Calculated properties

## t-HfO₂ (001) slab in vacuum (P42/nmc, 6 cation layers), indexed on a 3.6 × 3.6 × 5.2 Å cell, at +1.5% biaxial strain, bare
r2SCAN+rVV10 results
remark: not checked against measurements
xx component of the bulk stress tensor at equal strain (x along the 5.12 Å in-plane cell vector, positive for tension): 9.16 GPa
σyy of the identically strained bulk (in-plane y ⊥ 5.12 Å lattice vector, tensile > 0): 9.16 GPa
absolute in-plane shear stress of the equally strained bulk along the 5.12 Å lattice vector: 0.03 GPa